First-principles data

Crystal, Space group, Method, Remark, Result
NiCuZn2, "P4/mmm, no. 123", r2SCAN, -, volume 12.0 Å³/atom
NbIrP, Pnma, r2SCAN, -, formation energy -0.84 eV/atom
ScZr2Ti, "Pmmn, no. 59", r2SCAN, -, mean Bader charge (Sc) 0.86 e; mean Bader charge (Zr) -0.61 e; mean Bader charge (Ti) 0.36 e
LiReF6, "R-3, no. 148", r2SCAN, -, "sizes of spin moments (with spin-orbit coupling, Re) 0.92 μB; net spin moment (with spin-orbit coupling) 1.94 μB per formula unit"
RbTlZrTe3, "P21/m, no. 11", r²SCAN+rVV10, -, formation energy -0.97 eV/atom
CaCu3Si2, "C2/m, no. 12", r2SCAN, -, reflectance (450 nm) 40 %; reflectance (550 nm) 48 %; reflectance (633 nm) 62 %; reflectance (650 nm) 63 %
CsGaThS4, "P21/m, no. 11", r²SCAN+rVV10, -, distance to the next valence band 0.38 eV
RbK2NpCl6, P21/c, r²SCAN+U, -, quadrupole coupling size (K) 1.85 MHz; highest NQR line (K) 1.03 MHz
Ca3Rh4In4, "I-43m, no. 217", r2SCAN, -, unscreened plasma energy of free electrons 2.14 eV; lowest plasmon 10.59 eV; plasmonic quality −ε1/ε2 at 633 nm 0.51; sunlight absorbed by an opaque piece 42 %; daylight through a 10 nm film 38 %; mean interband ε2 from 800 to 2500 nm 38
KPuH2Br8, "P-1, no. 2", r²SCAN+rVV10, -, "band centre from the valence band top (filled shells, H 1s) -4.72 eV; electrons per atom (filled shells, Br 4p) 5.2; band centre from the valence band top (filled shells, Br 4p) -1.30 eV"
CsNa4Hg3F12, "Im-3, no. 204", r2SCAN, -, mean Bader basin volume (Cs) 30.9 Å³; mean Bader basin volume (Na) 7.7 Å³; mean Bader basin volume (Hg) 19.2 Å³; mean Bader basin volume (F) 15.0 Å³
Rb2(NH3)2C2, "C2/m, no. 12", r2SCAN, -, electron mass (at 8° from [10−1]) 0.82 m_e; electron mass (along b) 0.96 m_e; electron mass (at 12° from [101]) 1.6 m_e
CsNa2TlF6, R3, r2SCAN, -, hole mass (in the ab plane) 20 m_e; hole mass (along c) 48 m_e
Ag2Cu2TiS4, "I-42m, no. 121", HSE06, -, computed least direct gap 2.77 eV; computed band gap with spin-orbit coupling 2.48 eV
Ti2MnPt, "P4/mmm, no. 123", r2SCAN, -, bulk modulus 204 GPa
Ag2Al13, "P-1, no. 2", r2SCAN, -, unscreened plasma energy of free electrons 8.39 eV; least unscreened plasma energy over polarisations 7.62 eV; lowest plasmon 15.57 eV; plasmonic quality −ε1/ε2 at 633 nm 1.2; sunlight absorbed by an opaque piece 13 %; daylight through a 10 nm film 9 %
Sc4SiAsSe2, P2/m, r2SCAN, -, states at the Fermi level per eV per atom of its element (Sc 3d) 0.42; states at the Fermi level per eV per atom of its element (Si 3p) 0.080; states at the Fermi level per eV per atom of its element (As 4s) 0.002; states at the Fermi level per eV per atom of its element (As 4p) 0.049; states at the Fermi level per eV per atom of its element (Se 4p) 0.047
Na3NdPm2Te6, "C2/m, no. 12", r²SCAN+rVV10, 4f levels left out, energy above hull 0.0 meV/atom; density 5.39 g/cm³; formation energy with spin-orbit coupling -1.566 eV/atom
Au6GaSn2, "C2/m, no. 12", r2SCAN, -, states at the Fermi level 0.29 per eV per atom
Rb3Cd2FeCl9, C2/m, r²SCAN+U+rVV10 shifted to the HSE06 gap, -, refractive index at long wavelengths 1.79; electronic permittivity 3.19; refractive index at 589 nm 1.82; birefringence at long wavelengths 0.006; birefringence at 589 nm 0.007; Abbe number 29
RbSnVBr6, "P312, no. 149", r²SCAN+U+rVV10 shifted to the HSE06 gap, -, refractive index at 589 nm (across c) 1.77; refractive index at 589 nm (along c) 1.98
CaHgSiO4·H2O, Cc, r2SCAN, -, energy above hull 29 meV/atom; cohesive energy 4.61 eV/atom; density 4.93 g/cm³; formation energy with spin-orbit coupling -2.005 eV/atom
Sc2NiRhIn4, "Amm2, no. 38", r2SCAN, -, absorption of a small sphere in water (400 to 700 nm) 16 μm²/μm³; absorption of a small sphere in water (700 to 1350 nm) 6.0 μm²/μm³
KAgUTe3, "Cmcm, no. 63", r²SCAN+rVV10 shifted to the HSE06 gap, -, refractive index at long wavelengths 2.70; electronic permittivity 7.31; refractive index at 589 nm 3.02; birefringence at long wavelengths 0.303; birefringence at 589 nm 0.444; onset of direct absorption at 1 per μm 1.92 eV
Pb2(BO3)Br, "P321, no. 150", r2SCAN, -, bulk modulus 33 GPa
YCoAl2, "Cmcm, no. 63", r2SCAN, -, states at the Fermi level per eV per atom of its element (Y 4d) 0.80; states at the Fermi level per eV per atom of its element (Co 3d) 0.96; states at the Fermi level per eV per atom of its element (Al 3p) 0.46
KSrNbSe4, P21/m, r²SCAN+rVV10, -, mean electron effective mass 1.20 m_e
Rb2H2Cl3F, "Fmm2, no. 42", r²SCAN + SOC, -, r2SCAN gap with the coupling 5.50 eV
Sr2AsH, P21/c, r²SCAN+rVV10, -, formation energy -1.12 eV/atom
YbTiSbO6, "P312, no. 149", r²SCAN shifted to the HSE06 gap, -, refractive index at 589 nm (across c) 1.96; refractive index at 589 nm (along c) 1.88
KNaSe, "Pnma, no. 62", GW (G0W0@r²SCAN), -, computed band gap 4.15 eV
Ba5Au2Ga, "I4/mcm, no. 140", r2SCAN, -, net spin moment (with spin-orbit coupling) 0.46 μB per formula unit